First-principles data

Task: estimate the DFT (PBEsol) result for GeSiW (C2/c, monoclinic).
Answer: longitudinal acoustic velocity (polycrystalline average) 5.565 km s⁻¹, polycrystalline transverse sound velocity 3.030 km s⁻¹ and Debye temperature (elastic) 416.1 K

Task: estimate the DFT (PBEsol) result for B3 MgSe.
Answer: longitudinal acoustic velocity (polycrystalline average) 4.561 km s⁻¹, polycrystalline transverse sound velocity 2.146 km s⁻¹ and Debye temperature (elastic) 242.3 K

Task: estimate the DFT (PBEsol) result for Al5As3Sb2 (Imm2, orthorhombic).
Answer: longitudinal acoustic velocity (polycrystalline average) 5.249 km s⁻¹, polycrystalline transverse sound velocity 2.951 km s⁻¹ and Debye temperature (elastic) 333.4 K

Q: What does DFT (PBEsol) give for PtSbSe (Pmn2_1, orthorhombic)?
A: The longitudinal acoustic velocity (polycrystalline average) is 3.973 km s⁻¹, the polycrystalline transverse sound velocity is 1.808 km s⁻¹ and the Debye temperature (elastic) is 216.2 K.

Q: What does HSE06 hybrid DFT give for intermetallic Sc3RuLiAg (I4/mmm, tetragonal)?
A: The longitudinal acoustic velocity (polycrystalline average) is 4.890 km s⁻¹, the polycrystalline transverse sound velocity is 2.667 km s⁻¹ and the Debye temperature (elastic) is 332.0 K.

Task: estimate the PET-OMAD-S (machine-learned potential) result for GeSi7Sn2 (Cm, monoclinic).
Answer: longitudinal acoustic velocity (polycrystalline average) 5.747 km s⁻¹, polycrystalline transverse sound velocity 3.192 km s⁻¹ and Debye temperature (elastic) 373.5 K

Task: estimate the HSE12s result for GaInO8Sb2 (P-1, triclinic).
Answer: longitudinal acoustic velocity (polycrystalline average) 7.252 km s⁻¹, polycrystalline transverse sound velocity 3.984 km s⁻¹ and Debye temperature (elastic) 590.0 K

Task: estimate the MACE-MPA-0 (machine-learned potential) result for intermetallic ZrAgZn4 (F-43m, cubic).
Answer: longitudinal acoustic velocity (polycrystalline average) 3.447 km s⁻¹, polycrystalline transverse sound velocity 1.091 km s⁻¹ and Debye temperature (elastic) 145.7 K

Q: What does r2SCAN meta-GGA give for AlAs2Ga2P (Imm2, orthorhombic)?
A: The longitudinal acoustic velocity (polycrystalline average) is 5.738 km s⁻¹, the polycrystalline transverse sound velocity is 3.349 km s⁻¹ and the Debye temperature (elastic) is 395.0 K.

Q: What does DFT (PBEsol) give for Mn2Fe2PdCo (P2/m) (remark: doubtful)?
A: The longitudinal acoustic velocity (polycrystalline average) is 5.843 km s⁻¹, the polycrystalline transverse sound velocity is 3.734 km s⁻¹ and the Debye temperature (elastic) is 548.8 K.

Task: estimate the DFT (PBEsol) result for intermetallic ScNiCu (Imma, orthorhombic).
Answer: longitudinal acoustic velocity (polycrystalline average) 5.813 km s⁻¹, polycrystalline transverse sound velocity 3.107 km s⁻¹ and Debye temperature (elastic) 431.2 K

Q: What does DFT (PBEsol) give for Ge4Mg3O12Zn (C2, monoclinic)?
A: The longitudinal acoustic velocity (polycrystalline average) is 6.645 km s⁻¹, the polycrystalline transverse sound velocity is 3.664 km s⁻¹ and the Debye temperature (elastic) is 547.1 K.